## rhombohedral CdINaTe in R3m, rhombohedral
PBEsol results
conduction-band effective mass: 0.34 m_e

## MoRh in P-6m2
LAK results
mean atomic volume: 15 A^3/atom

## rhombohedral GaInSe6Zn3 in R3m, rhombohedral
r2SCAN results
mean atomic volume: 24 A^3/atom

## rhombohedral Au3BiH3La3PSb in R3, rhombohedral
r2SCAN results
hole effective mass (harmonic mean over directions): 0.235 m_e
Γ-point frequency of the computational cell's topmost phonon branch: 1321 cm⁻¹
mixing energy relative to La3Au3Bi2SbH3 and La3Au3SbP2H3 in the R3 structure: -3.848 meV per atom

## orthorhombic CN2Nb3Ti in Imm2, orthorhombic
MS-B86bl results
DOS near EF (about ±0.2 eV): 0.469 states/eV per atom

## antiperovskite AsMg3N in Pm-3m, cubic
r2SCAN results
mean atomic volume: 15 A^3/atom

## rhombohedral AuSTeY in R-3m, rhombohedral
LDA results
calculated direct gap Eg,dir: 1.308 eV

## orthorhombic Ge5Si in Imm2, orthorhombic
PET-OMat-S (machine-learned potential) results
mean atomic volume: 23 A^3/atom

## tetragonal CuNi2Ti in I-4m2, tetragonal
HSE06 results
remark: doubtful: it includes the strain energy of another functional's geometry
enthalpy of formation: -0.3 eV/atom

## tetragonal CuInSiTe4 in I-4, tetragonal
MACE-MPA-0 (machine-learned potential) results
remark: without LO-TO splitting
ω_max(Γ): 329 cm⁻¹

## Ti2TaNbCu8 in C2/m, +2% biaxial strain in the (010) plane
PET-OMAD-S (machine-learned potential) results
strain energy: 10.53 meV per atom
half-trace of the in-plane stress tensor (compression negative): 6.257 GPa

## trigonal Al3BiPSb in P3m1, trigonal
r2SCAN+D4 results
mean atomic volume: 27 A^3/atom

## monoclinic AuBO2 in Cc, monoclinic, constrained to the AgBO2 lattice
GW (G₀W₀@r2SCAN) results
calculated direct gap Eg,dir: 2.113 eV

## orthorhombic Cd4HgSe2Te3 in Imm2, orthorhombic
r2SCAN0 results
calculated E_gap: 1.8 eV

## Rb2SrO2 in P-3m1
PBEsol results
GH: 6.20 GPa
Young's modulus (Voigt–Reuss–Hill average): 15.52 GPa
single-crystal elastic constant C11: 57.43 GPa
single-crystal elastic constant C12: 13.03 GPa
single-crystal elastic constant C13: 1.52 GPa

## tetragonal BaGa2SiZn in I-4m2, tetragonal
LDA results
mean atomic volume: 20 A^3/atom